| Formula | Case | Theory | Remark | Mo 3d5/2 XPS peak position on a Fermi-referenced binding-energy scale calibrated with one measured line [eV] | Mo 3d5/2 BE shift from the substrate signal [eV] |
|---|---|---|---|---|---|
| Mo(110) with half a monolayer of O adsorbed at three-fold hollows in a (2×1) pattern | surface Mo atom (bonded to O and 10 Mo, and to O of the adsorbate; 1.2 Å below the adsorbate-free surface's top heavy atom; one of 2 alike) beside reacted hexafluoroacetylacetone (enol) (split into C5HF6O2 (on Mo) and H (on O)), coverage 0.89 per nm² | RPBE ΔSCF on r2SCAN+rVV10 geometries | its lab check passed, but had no case like this; other products may be lower | 228.09 | 0.19 |